{"compound": "Si0.5Ge0.5(100)-(2×1), with one Cl on each dimer atom", "system": "etch step Cl(g) → Cl (on its neighbour Si), with none of the surface's bonds parted (the first reaction of Cl• near the Si-Si back bond of (*GeCl)(*Si)2SiCl), near the site: one Si atom starts bonded to Si at 2.35, Ge at 2.38, Ge at 2.40, Ge at 2.40 Å, 1.22 nm² cell", "method": "r2SCAN+rVV10", "remark": "its electronic state is in doubt; one random arrangement of the alloy", "new silicon–chlorine bond length in the product [Å]": 2.15}